Formula & Space group & Method & Result \\
\hline
RbAuBr4 & C2/c, #15 & GGA-PBE & computed minimum direct band gap 1.52 eV \\
Mg2(OH)3Br & R-3m, #166 & GGA-PBE & net spin moment 0.0 μ_B/atom \\